At the r2SCAN+SOC level, tetragonal MgZn2Zr (110) in P4/mmm (10.9 Å film) shows a calculated band gap E_g of 0.0 eV.